First-principles data

free-standing α-PbO2-type (Pbcn) GeO2(001) slab with 6 cation layers, 2×1 slab with H2O adsorbed on both sides, 2 per 46 Å² on each, indexed to a 4.3 × 5.3 × 4.8 Å cell
functional: r²SCAN+rVV10
remark: not checked against measurements
mean interplanar spacing of cation planes 1 and 2 over both film surfaces, indexed from each surface inwards: 2.390 Å
mean interplanar spacing of cation planes 2 and 3 over both film surfaces, indexed from each surface inwards: 2.392 Å
mean interplanar spacing of cation planes 3 and 4 over both film surfaces, indexed from each surface inwards: 2.385 Å